Q: What does r2SCAN+rVV10 give for a ferroelectric o-phase (Pca21) Hf₀.₅Zr₀.₅O₂ (111) layer between two grounded Ru (0001) contacts (6 cation planes thick, ordered alloy, hcp Ru strained to fit the film, abrupt single-domain model, polarization counted from cubic fluorite, with Si in place of all the outermost cations at its top interface, at the bottom electrode) (remark: this method missed its lab check; includes any change in the interface's bonding)?
A: The n-type SBH difference between polarization states (away from minus toward the electrode) is -0.13 eV, the switching-induced shift of the electron injection barrier, extrapolated to a thick film (P away from minus toward the electrode) is -0.11 eV and the λ_eff of the electrode/film interface is -0.015 Å.

Task: estimate the HSE06 result for the Ag-H pair (Ag_Si–Hᵢ) in diamond cubic Si (charge +1, spin 1/2, about C1 symmetry, nucleus: Si with 3 Si at 2.32 to 2.35 Å and 1 Ag at 2.52 Å, with the most spin) (remark: the isotropic part lacks core polarization).
Answer: isotropic HFCC of ²⁹Si -110 MHz and anisotropic ²⁹Si hyperfine constant b (A∥ = a + 2b) -40.2 MHz

Task: estimate the HSE06+rVV10 on r2SCAN+rVV10 geometries result for one gallium atom on an unsupported GaS monolayer with one sulfur vacancy on the upper side (remark: the same calculation in r2SCAN+rVV10 missed its lab check; may not be converged).
Answer: E_bind at the most favourable binding site, free-atom reference, positive when bound 2.02 eV, energy at the penetration transition state, referenced to the free atom 0.65 eV, energy at the global minimum site vs. adatom on the pristine sheet -1.21 eV and energy change from an adatom on the pristine sheet to the transition state for crossing the sheet 1.47 eV

Task: estimate the HSE06+rVV10 on r2SCAN+rVV10 geometries result for one Ta atom on free-standing monolayer 1H-WS2 with two neighbouring empty S columns (where it lands, in a periodic sheet of 77 atoms).
Answer: E_HOMO − E_vac (atom side) -5.18 eV and E_LUMO vs. vacuum level on the side with the atom -4.38 eV

Task: estimate the HSE06 result for an Al atom (bonded to 4 O at 1.78 to 2.12 Å; 1.7 Å from the defect's centre; 2.0 Å into the amorphous Al2O3 from the interface) at an O vacancy (charge 0; 3.3 Å into the amorphous Al2O3 from the interface) in a stack of Al₂O₃ on the cation-terminated In₀.₅Ga₀.₅As(001) surface (remark: one small model of the interface; the alloy is an ordered stand-in).
Answer: IAO partial charge on Al in the ground state 1.12 e

Task: estimate the r2SCAN-D4//ωB97X-D3(BJ) result for the gas-phase dissociation As(SiH3) → As + SiH3 (remark: not checked against measurements).
Answer: BDE at 0 K 2.44 eV

Task: estimate the PBEsol result for an interstitial hydrogen impurity at the [11̄0]-axis Σ9 (221) symmetric tilt boundary in NiAl (CsCl prototype) (solute coverage 1.35 atoms/nm²) (remark: not checked against measurements; a lower structure may exist).
Answer: segregation energy from the same sort of site in bulk NiAl (negative if bound) at the most stable site -0.53 eV

Task: estimate the ωB97M-V//ωB97X-D3(BJ) result for the gas-phase dissociative electron attachment e⁻ + Zr(iPr)(OMe)3 → Zr(OMe)3⁻ + iPr (remark: not checked against measurements).
Answer: thermochemical reaction threshold ΔE(0 K) 2.41 eV

Task: estimate the B2GP-PLYP-D3(BJ)//ωB97X-D3(BJ) result for the RuOI₂ + O⁺ + 2e⁻ channel in the electron ionization of gas-phase RuO₂I₂ (remark: not checked against measurements; a ground state's spin is unsure).
Answer: thermochemical reaction threshold ΔE(0 K) 18.21 eV

Task: estimate the r2SCAN result for the H interstitial (Hᵢ) in ZrSiO₄ [I4₁/amd, no. 141] (charge state -1) (remark: such values missed their lab check).
Answer: initial-state chemical shift of the O 1s binding energy with respect to the defect-free host, averaged over 2 atoms located 2.0 Å from the center of the defect -0.46 eV, initial-state chemical shift of the O 1s binding energy with respect to the defect-free host, averaged over 4 atoms located 2.2 Å from the center of the defect -0.51 eV, initial-state chemical shift of the O 1s binding energy with respect to the defect-free host, averaged over 2 atoms located 3.3 Å from the center of the defect -0.68 eV and initial-state chemical shift of the O 1s binding energy with respect to the defect-free host, averaged over 3 atoms located 3.5 Å from the center of the defect -0.21 eV

Task: estimate the r2SCAN result for the O-site N dopant in amorphous InGaZnO (In/Ga/Zn = 1/1/2) (EF = E_CBM, chemical potentials from ½N₂ and ½O₂, O site with bonds of 1.90 Å to Ga, 2.08 and 2.25 Å to Zn and 2.09 Å to In before substitution) (remark: a learned potential made the glass; not checked against measurements, and a related check on crystals missed; one site in one model).
Answer: formation energy of the defect in the -1 charge state 3.33 eV

Task: estimate the HSE06 on r2SCAN geometries result for an O atom (neighbours Ga at 1.93 Å (which has 4 O), Zn at 1.98 Å (4 O), Zn at 1.99 Å (5 O), In at 2.17 Å (6 O); 2.52 Å from the defect) at an O vacancy (charge 0; the missing O was bonded to 1 In, 1 Ga and 2 Zn; nearest metals Zn at 1.5 Å, Ga at 1.7 Å, In at 1.9 Å, Zn at 2.6 Å and Zn at 3.6 Å) in amorphous In-Ga-Zn-O (In:Ga:Zn = 2:1:2) (remark: such values missed their lab check; a learned potential made the glass).
Answer: NQCC C_Q for ¹⁷O -0.68 MHz and EFG asymmetry parameter η 0.49

Task: estimate the RPBE result for Zn migration by the vacancy mechanism in hcp Ru [P63/mmc] (path: the lowest for long-range travel, on Ru's site, paired with a vacancy of Ru) (remark: a rival form or path lies close; the same calculation in PBEsol missed its lab check).
Answer: lowest eigenvalue of the saddle-point elastic dipole tensor relative to the orientation-averaged ground state (positive for lattice expansion) -1.1 eV, middle eigenvalue of ΔP = P_saddle − ⟨P_ground state⟩, with ⟨ ⟩ the average over orientations (positive for lattice expansion) 0.2 eV and maximum eigenvalue of the elastic dipole difference P_saddle − ⟨Pgs⟩, with ⟨ ⟩ the average over orientations (positive = expansive) 11.6 eV

Task: estimate the r2SCAN result for a Cd substitutional on Ga (Cd_Ga) in monoclinic Ga₂O₃ (charge -1, on the Ga site with 6 O at 1.94 to 2.07 Å, atom: Ga with 6 O at 1.90 to 2.08 Å, 3.1 Å from the defect).
Answer: ground-state Bader charge of Ga 2.00 e and change in Ga Bader charge relative to the perfect crystal 0.00 e

Q: What does r2SCAN-D4//ωB97X-D3(BJ) give for H atom elimination from MoH₆ upon gas-phase electron capture to leave the MoH₅⁻ anion (remark: not checked against measurements)?
A: The thermochemical reaction threshold ΔE(0 K) is 1.06 eV.

Task: estimate the scalar-relativistic MP2 result for the W + Hg system (two neutral atoms in free space) (most stable electronic state found, E = 0 for the dissociated atoms) (remark: not checked against measurements; lacks spin-orbit coupling, which matters here).
Answer: E_int at R = 1.2 Å 132.1 eV, E_int at R = 1.3 Å 86.29 eV, E_int at R = 1.4 Å 57.17 eV, E_int at R = 1.5 Å 38.28 eV, E_int at R = 1.6 Å 25.56 eV and E_int at R = 2 Å 4.580 eV

Task: estimate the r2SCAN on r2SCAN+rVV10 geometries result for one Kr atom in amorphous sp²-bonded BN (at one cell's bottleneck, in a ring of 7 B and 7 N atoms, centred 1.55 Å from the nearest atom of the undisturbed glass, closest contact Kr to B 2.43 Å) (remark: not checked against measurements; the glass is a bond-switching model; bonds of the glass change).
Answer: permeation energy barrier ΔE_perm (top of the easiest pathway through the glass, with the free gas as zero) 5.07 eV and migration energy Em (deepest site to the peak of the lowest-barrier path across the glass) 4.99 eV

Q: What does harmonic transition-state theory on r2SCAN+rVV10//rev-vdW-DF2 give for the Langmuir–Hinshelwood step Al(CH₃)₃* + MoOCl₃* → Al(CH₃)₃Cl* + MoOCl₂* on Mo(110) (remark: the same calculation in rev-vdW-DF2 missed its lab check on barriers; only an estimate, as no saddle converged)?
A: The log10 of the forward reaction rate per site in s⁻¹ at unit coverages and 200 °C is 1.0, the log10 of the forward reaction rate per site in s⁻¹ at unit coverages and 300 °C is 3.2 and the log10 of the forward reaction rate per site in s⁻¹ at unit coverages and 400 °C is 4.8.

Task: estimate the r2SCAN result for SiC (111) [F4̄3m, no. 216] (20.1 Å slab model cleaved between layers separated by 1.89 Å to expose silicon and carbon on opposite faces, atomic positions optimized in the 1×1 cell) (remark: may depend on the slab's thickness; may be a surface state).
Answer: vacuum-referenced binding energy of the highest occupied state at the Si-terminated face 5.33 eV and vacuum-referenced binding energy of the highest occupied state at the C-terminated face 4.94 eV

Task: estimate the r2SCAN result for a vacancy on the Si sublattice (V_Si) in Pd₂Si [P6̄2m, no. 189] (Si 2c site) (remark: the crystal distorts easily, so it may depend on the cell; a host atom left its site as it relaxed; may depend on the cell's size).
Answer: Ω_rel (supercell size: 180 sites) 0.9 Å3 and distance from the vacancy to the nearest Pd atom 2.27 Å

Q: What does HSE06 give for a Si dangling bond (backed by three Si, a centre of the Pb family) near the interface of SiO₂ on a Si(110) substrate (1.0 angstroms inside the silicon from interface 1) (remark: one site in one model)?
A: The net spin moment of the cell at charge +1 is 0.00 μ_B, the d(Si–Si), shortest bond of the Si atom, q = +1 is 2.316 Å and the net atomic charge on the Si atom from IAO population analysis, charge state +1 is 0.13 e.

Q: What does r2SCAN+rVV10 give for calcium- and zirconium-codoped wurtzite AlN, with 8.33% and 8.33% of cation sites occupied, respectively ((0001)-oriented film at +1% biaxial strain, single Al₄₀Ca₄Zr₄N₄₈ special quasirandom structure) (remark: not checked against measurements)?
A: The c-axis longitudinal acoustic velocity with piezoelectric stiffening is 9.36 km/s.

Q: What does PBEsol ΔSCF on r2SCAN+rVV10 geometries give for a surface O atom (bonded to Si, and to W of the adsorbate; 0.4 Å below the adsorbate-free surface's top heavy atom) beside the adsorbed product of the step O-H* + WCl5 → O-WCl4* + HCl on silanol-terminated SiO₂ (α-cristobalite, (101) face) with 4.9 single ≡Si–OH sites per nm² (coverage = 0.61/nm2) (remark: its lab check passed, but had no case like this; the product may have lower forms)?
A: The O 1s binding energy (referenced to the vacuum level of the adsorbate-free surface, calibrated to one measured line) is 538.69 eV and the O 1s core-level shift with respect to the substrate line is 0.75 eV.

Task: estimate the LDA result for polar Pca2₁ HfO₂ containing Ca on 3.12% of cation sites together with compensating O-site vacancies on 1.56% of O sites ((111) film, -2% biaxial strain, Hf₃₁CaO₆₃ SQS cell, single domain, axis 1 = long axis, axis 3 ∥ P (fluorite reference)) (remark: not checked against measurements).
Answer: elastic constant C44 93 GPa, elastic constant C55 98 GPa and elastic constant C66 137 GPa

Q: What does LDA give for tetragonal (P42/nmc) Hf₀.₅Zr₀.₅O₂ doped with 6.25 at.% Ge (cation basis) (0% biaxial strain relative to the polar phase's (001) plane, lowest-energy orientation for this phase, one Hf₁₅Zr₁₅Ge₂O₆₄ SQS cell) (remark: the same calculation in r2SCAN+rVV10 missed its lab check; the tetragonal cell is distorted, and is tetragonal only on average)?
A: The energy relative to the polar o-phase (Pca2_1) film is 3.3 meV per formula unit.

Task: estimate the r2SCAN-D4/SMD//B3LYP-D4 with no outer waters result for the aqueous equilibrium [In(H2O)6]³⁺ + HPO4²⁻ ⇌ [In(HPO4)(H2O)5]⁺ + H2O (ligand, in any protonation state: phosphate) (remark: the same calculation in ωB97M-V/SMD missed its lab check; the method's mean absolute error on like measurements is 8.8 log units).
Answer: log10 K_assoc at T = 25 °C 23.0

Q: What does ωB97X-D3(BJ) give for gaseous FeBr2(CO)2 (name: dibromodicarbonyliron)?
A: The zero-point energy is 0.434 eV, the harmonic wavenumber of the lowest-frequency vibration is 35 cm^-1 and the maximum harmonic wavenumber ν̃_max is 2283 cm^-1.

Q: What does r2SCAN+rVV10 give for NMe3 adsorbed on bare RuAl(110) (coverage 1.00 × 10¹⁴ cm⁻², molecular state)?
A: The minimum N-Ru distance between adsorbate N and surface Ru is 2.34 Å and the largest-magnitude change in C-N bond length on adsorption (signed) is 0.030 Å.

Q: What does r2SCAN give for Re on Al's site in alpha-Al2O3 [R-3c] (charge +1, 3 unpaired electrons)?
A: The on-site IFC of Re (softest axis) is 39.4 eV/Å², the on-site IFC of Re (intermediate axis) is 44.9 eV/Å² and the on-site IFC of Re (stiffest axis) is 44.9 eV/Å².

Q: What does LAK on r2SCAN geometries give for an O atom (bonded to 1 In and 3 Zn; to 2 In and 2 Zn without the defect; 3.06 Å from the defect) at an O vacancy (charge +2; the missing O was bonded to 1 In and 3 Zn; nearest metals Zn at 2.3 Å, Zn at 2.3 Å, Zn at 2.5 Å, In at 2.5 Å and Zn at 3.0 Å) in amorphous In-Zn-O with In:Zn = 1:1 (remark: such values missed their lab check; a learned potential made the glass)?
A: The NQCC C_Q for ¹⁷O is 1.92 MHz.

Task: estimate the HSE06 result for H_i defect in amorphous In-Ga-Zn oxide, cation ratio In:Ga:Zn = 5:1:6 (averaged over 11 sites with the hydroxyl O coordinated by 2 In and 1 Zn) (remark: a learned potential made the glass; not checked against measurements).
Answer: lowest barrier for a single proton hop to another O in the +1 charge state 0.63 eV

Q: What does rev-vdW-DF2 give for one nickel atom replacing a host atom in the outermost atomic plane of the stepped (211) face of rhodium (remark: this method missed its lab check on pure metals)?
A: The energy of substituting an atom from ferromagnetic solid nickel for rhodium, with the removed atom going to solid rhodium is -0.14 eV and the segregation energy ΔE_seg referenced to a like site 4.5 Å beneath the surface (negative values favour this site) is -0.36 eV.